Calculated properties

crystal, symmetry, method, result, observed
RbPdTlAs2, Cmcm, r2SCAN+rVV10, crystallographic density D_x 6.57 g/cm^3; ΔE vs. competing phases 29 meV per atom; atomization energy per atom 3.13 eV per atom, -
BeAuC2N3, Pmmn, r2SCAN+rVV10, crystallographic density D_x 4.60 g/cm^3; ΔE vs. competing phases 548 meV per atom; atomization energy per atom 5.19 eV per atom, -
Li3BaCd2P3, R3m, r2SCAN+rVV10, crystallographic density D_x 4.31 g/cm^3; ΔE vs. competing phases 6 meV per atom; atomization energy per atom 3.03 eV per atom, -
RuGaAl, P4/nmm, r2SCAN meta-GGA, crystallographic density D_x 7.91 g/cm^3; ΔE vs. competing phases 45 meV per atom; atomization energy per atom 4.80 eV per atom; density of states at the Fermi level 0.07 per eV per atom, -
Ca3Pd4Ga4, I-43m, r2SCAN meta-GGA, crystallographic density D_x 6.00 g/cm^3; atomization energy per atom 3.84 eV per atom; density of states at the Fermi level 0.244 per eV per atom, -
Mn13ZnSi21P, C2, r2SCAN meta-GGA, crystallographic density D_x 5.50 g/cm^3; atomization energy per atom 4.23 eV per atom, -
KIr2Si2, I4/mmm, r2SCAN meta-GGA, crystallographic density D_x 8.56 g/cm^3; ΔE vs. competing phases 43 meV per atom; density of states at the Fermi level 0.40 per eV per atom, -
RbSrBr3, Pnma, r2SCAN meta-GGA, crystallographic density D_x 3.54 g/cm^3; ΔE vs. competing phases 9 meV per atom; atomization energy per atom 3.57 eV per atom, -
Mg2RhPd, Fm-3m, r2SCAN meta-GGA, crystallographic density D_x 7.06 g/cm^3; ΔE vs. competing phases -6 meV per atom; density of states at the Fermi level 0.24 per eV per atom, -
CuI, P-3m1, optB86b-vdW, crystallographic density D_x 5.99 g/cm^3; ΔE vs. competing phases 19 meV per atom, "CuI (marshite, F-43m): density = 5.63 g/cm³"
Cu2ZnGa, Pnma, r2SCAN meta-GGA, crystallographic density D_x 8.50 g/cm^3; atomization energy per atom 3.12 eV per atom; density of states at the Fermi level 0.228 per eV per atom, -
chalcopyrite AgAlSe2, I-42d, r2SCAN+rVV10, crystallographic density D_x 5.01 g/cm^3; ΔE vs. competing phases -39 meV per atom; atomization energy per atom 3.79 eV per atom, "density = 5.07 g/cm³ (chalcopyrite, X-ray)"
TlSb, Pm-3m, r2SCAN+rVV10, crystallographic density D_x 9.50 g/cm^3; ΔE vs. competing phases 215 meV per atom; atomization energy per atom 2.36 eV per atom; density of states at the Fermi level 0.57 per eV per atom, -
KAlGeO4, I-4, r2SCAN meta-GGA, crystallographic density D_x 3.02 g/cm^3; atomization energy per atom 5.26 eV per atom, -
ordered LiI0.4Br0.6, I4/mmm, r2SCAN+D4, crystallographic density D_x 3.78 g/cm^3; ΔE vs. competing phases 22 meV per atom, -
Zr3Bi, Pm-3n, r2SCAN+rVV10, crystallographic density D_x 8.81 g/cm^3; atomization energy per atom 5.41 eV per atom; density of states at the Fermi level 1.382 per eV per atom, -